Crystal & Symmetry & Case & Theory & Result \\
\hline
Pb6WO6(BO3)2 & Cmcm, no. 63 & - & DD-RSH-CAM with spin-orbit coupling & computed band gap 3.83 eV \\
ilmenite-type NaNbO3 & R-3 & temperature: 300 & HSE & lattice thermal conductivity in its best direction at 300 K by the Boltzmann equation in HSE06 5.85 W/(m K); mean lattice thermal conductivity with one isotope of each element at 300 K by the Boltzmann equation in HSE06 4.76 W/(m K); share of the heat-carrying phonons' scattering that is by four-phonon collisions at 300 K by the Boltzmann equation in HSE06 8.1 %; free path beyond which half of the heat is carried at 300 K by the Boltzmann equation in HSE06 22.1 nm; lattice thermal conductivity along a at 300 K by the Boltzmann equation in HSE06 5.85 W/(m K); lattice thermal conductivity along b at 300 K by the Boltzmann equation in HSE06 5.85 W/(m K) \\